{"compound": "GeSi9Sn2", "space_group": "P3m1", "method": "GFN1-xTB (tight binding)", "lowest optical phonon frequency at Γ (imaginary shown as negative) [cm-1]": 31.93}
{"compound": "ZnP2", "space_group": "P-3m1", "method": "LDA", "density of electronic states g(E) within roughly 0.2 eV on either side of the Fermi level [states/eV per atom]": 0.271, "average Fermi velocity [10⁵ m/s]": 9.764}